According to r²SCAN, I migration by the interstitial mechanism in RhSi (space group Pnma) (at rest I takes a site of Si and pushes that atom out) (remark: not checked against measurements; the lowest interstitial has a host atom off its site, which may take a high barrier to reach; the small cell strains the interstitial, raising its energy; the small cell strains the saddle, raising its energy; a lower path may have been missed) has a diffusion barrier along [010] without ZPE correction of 2.90 eV and a zero-point-corrected activation energy for migration in the [010] direction of 2.89 eV.